formula	space group	system	method	remark	E_rel (reference: P-4m2 ordering, 100% unlike pairs) [meV atom⁻¹]
Mn2IrRh2PtAl2	I-4	-	DFT (LDA)	doubtful: it includes the strain energy of another functional's geometry	11.01
MnFeIr2Co2In2	P-4m2	P-4m2 order with 33% unlike pairs	vdW-DF2	doubtful: it includes the strain energy of another functional's geometry	-22.44
Ga2Ir2Fe2TiZr	I-4	-	MS-B86bl	doubtful: it includes the strain energy of another functional's geometry	127.1
Pd2TiZrSi2	P-4m2	ordered P-4m2 structure with 67% unlike-atom pairs	PET-OMat-S (machine-learned potential)	-	336.5
GaInCo2Ir2Hf2	P-4m2	ordered P-4m2 structure with 33% unlike-atom pairs	DFT-r2SCAN	doubtful: it includes the strain energy of another functional's geometry	173.9
Ga2Rh2ZrHfMg2	P-4m2	ordered P-4m2 structure with 33% unlike-atom pairs	DFT-PBEsol	doubtful	24.71
Al2CuIr2MnZr2	P-4m2	ordered P-4m2 structure with 67% unlike-atom pairs	PET-OMat-S (machine-learned potential)	-	43.18
Ti2FeIr2CuGa2	I-4	-	DFT (LDA)	doubtful: it includes the strain energy of another functional's geometry	17.64